Calculated properties

Task: estimate the r2SCAN+rVV10 result for the (110) half-Heusler InLiSi surface.
Answer: work function 3.8 eV

Q: What does r2SCAN give for the rhodium silicide Rh2Si (Pnma)?
A: The density is 9.85 g/cm³, the energy above competing phases is -34 meV/atom, the cohesive energy is 5.91 eV/atom and the states at Fermi level is 0.75 per eV per atom.
In experiments on it, the density is 9.9 g/cm³ (α-Co2Si type).

Task: estimate the HSE06, on the structure from r2SCAN+U, of the electrons alone, at long wavelengths result for AlCr2V3O12 (C2/m).
Answer: refractive index 2.271 and birefringence 0.172

Q: What does r2SCAN+U give for ZnMo2O4 (Fd-3m)?
A: The volume is 12 Å³/atom.

Task: estimate the HSE06 result for CrF2 (P21/c).
Answer: calculated least direct gap 4.02 eV, density 3.72 g/cm³ and energy above competing phases -48 meV/atom
When it is measured, the density is 3.79 g/cm³ (298 K).

Task: estimate the r2SCAN result for TmMn6GaGe5 (Cmm2) (remark: 4f levels left out).
Answer: calculated band gap 0.0 eV

Q: What does HSE06 give for Al6Tl8Si6O24ClF (P23) (temperature: 300)?
A: The lattice thermal conductivity along c at 300 K by the Boltzmann equation in HSE06 is 1.18 W/(m K).

Q: What does r2SCAN+rVV10 give for Sc2Ti5Ge2N10 (P-3m1)?
A: The bulk modulus is 164 GPa.